* ramsdellite-type TiO2, germanium substitutional on oxygen (Ge_O) (site 2 of 2), 1 in 16: r²SCAN+rVV10 net magnetic moment of the simulation cell (spin only) 2 μB, largest on-site spin moment 0.403 μB
* stannite SnCdCu2Se4, manganese substitutional on tin (Mn_Sn), 1 in 4: TM net magnetic moment of the simulation cell (spin only) 3.026 μB, largest on-site spin moment 3.894 μB
* BiKO2 (space group C2/c), lead substitutional on bismuth (Pb_Bi), 1 in 8: DFT (PBEsol) net magnetic moment of the simulation cell (spin only) 1 μB, largest on-site spin moment 0.159 μB
* CdCu2SiS4 (space group Pmn2_1), zirconium substitutional on copper (Zr_Cu), 12.5% Zr: DFT (PBEsol) net magnetic moment of the simulation cell (spin only) 0.926 μB, largest on-site spin moment 0.339 μB
* InCa3N3 (space group Cmcm), neutral nitrogen self-interstitial (N_i), 28-atom cell: TASK net magnetic moment of the simulation cell (spin only) 1 μB
* massicot (PbO), sodium substitutional on lead (Na_Pb), 1 in 16: DD-RSH-CAM (remark: doubtful) net magnetic moment of the simulation cell (spin only) 1 μB
* Mg4STe3 (space group Pmn2_1), gallium substitutional on magnesium (Ga_Mg) (site 3 of 3), 1 in 16: DFT (r2SCAN) net magnetic moment of the simulation cell (spin only) 1 μB, largest on-site spin moment 0.243 μB
* chalcopyrite SnZnAs2, molybdenum substitutional on tin (Mo_Sn), 1 in 8: DFT (r2SCAN) net magnetic moment of the simulation cell (spin only) 2 μB, largest on-site spin moment 1.448 μB
* H4CuBO4Cl (space group P4/n), neutral Cu vacancy, 44-atom cell: DFT (PBEsol) (remark: doubtful: the moment doesn't fit the electron count, so bands are partly filled on this k-mesh) net magnetic moment of the simulation cell (spin only) 4.259 μB, largest on-site spin moment 0.869 μB
* delafossite AgAlO2 (space group R-3m), Ge substituting for Ag, 14.3% Ge: mTASK net magnetic moment of the simulation cell (spin only) 0.997 μB, largest on-site spin moment 0.267 μB
* elpasolite-type FeLiK2F6, neutral lithium-on-iron antisite (Li_Fe), 40-atom cell: r²SCAN+rVV10 net magnetic moment of the simulation cell (spin only) 13 μB, largest on-site spin moment 3.659 μB
* namansilite (MnNaSi2O6), platinum substitutional on manganese (Pt_Mn), 1 in 4: DFT (PBEsol) net magnetic moment of the simulation cell (spin only) 13 μB, largest on-site spin moment 3.798 μB
* MgAl2Se4 (space group I-4), neutral Al vacancy (site 1 of 2), 35-atom cell: DFT (r2SCAN) net magnetic moment of the simulation cell (spin only) 1 μB, largest on-site spin moment 0.269 μB
* CdZn4O5 (space group Imm2), As substituting for O (next to 2 Cd and 2 Zn), 1 in 15: hybrid DFT (HSE06) (remark: doubtful: two programs disagree under PBEsol) net magnetic moment of the simulation cell (spin only) 1 μB, largest on-site spin moment 0.344 μB
* cubic SnBaO3, scandium substitutional on tin (Sc_Sn), 1 in 8: MN15-L (remark: doubtful) net magnetic moment of the simulation cell (spin only) 0.333 μB, largest on-site spin moment 0.038 μB
* InMnVF6 (space group P312), neutral O interstitial, 27-atom cell: r²SCAN+rVV10 net magnetic moment of the simulation cell (spin only) 19 μB, largest on-site spin moment 4.390 μB
* hexagonal GaInO3 (space group P6_3/mmc), palladium substitutional on indium (Pd_In), 1 in 8: DFT (PBEsol) net magnetic moment of the simulation cell (spin only) 0.938 μB, largest on-site spin moment 0.509 μB
* orthorhombic AlYO3, carbon substitutional on oxygen (C_O) (5-fold site), 1 in 24: DFT (PBEsol) net magnetic moment of the simulation cell (spin only) 2 μB, largest on-site spin moment 0.986 μB
* NaCNS (space group Pnma), phosphorus substitutional on sulfur (P_S), 1 in 8: r²SCAN+D3(BJ) net magnetic moment of the simulation cell (spin only) 1 μB, largest on-site spin moment 0.196 μB
* Zr2Hf3S9Se (space group P3m1), chlorine substitutional on sulfur (Cl_S) (site 7 of 9), 1 in 27: r²SCAN+D3(BJ) (remark: doubtful: the moment doesn't fit the electron count, so bands are partly filled on this k-mesh) net magnetic moment of the simulation cell (spin only) 0.529 μB, largest on-site spin moment 0.076 μB
* Al5GaN4P2 (space group Cm), silicon substitutional on phosphorus (Si_P) (site 2 of 2), 1 in 8: DFT (r2SCAN) (remark: doubtful) net magnetic moment of the simulation cell (spin only) 0.333 μB, largest on-site spin moment 0.079 μB
* hexagonal LaBr3, neutral bromine-site vacancy (V_Br), 24-atom cell: DFT (r2SCAN) net magnetic moment of the simulation cell (spin only) 1 μB, largest on-site spin moment 0.181 μB
* Sn6SiO8 (space group F-43m), bismuth substitutional on silicon (Bi_Si), 1 in 4: DFT (PBEsol) (remark: doubtful: the moment doesn't fit the electron count, so bands are partly filled on this k-mesh) net magnetic moment of the simulation cell (spin only) 0.898 μB, largest on-site spin moment 0.013 μB
* AlKC2O6 (space group R-3), nitrogen substitutional on oxygen (N_O), 4.17% N: DFT (r2SCAN) net magnetic moment of the simulation cell (spin only) 1 μB, largest on-site spin moment 0.460 μB